r²SCAN ΔSCF on r²SCAN+rVV10 geometries run on fluorinated (-111) surface of monoclinic HfO2 with 18.3 F atoms per nm², surface Hf atom (bonded to 4 O and 4 F; 2.4 Å below the adsorbate-free surface's top heavy atom; one of 3 alike) beside intact adsorbed SiMe3(NMe2), coverage 0.76 per nm² (remark: its lab check passed, but had no case like this; the surface is metastable, as it has a lower form; a bond of the surface opens; less sure for a transition metal in a compound) finished: Hf 4f7/2 CLS relative to the substrate component = 0.88 eV, initial-state component of the Hf 4f7/2 binding energy shift with respect to the substrate line = 0.69 eV, final-state component of the Hf 4f7/2 CLS (referenced to the substrate line) = 0.19 eV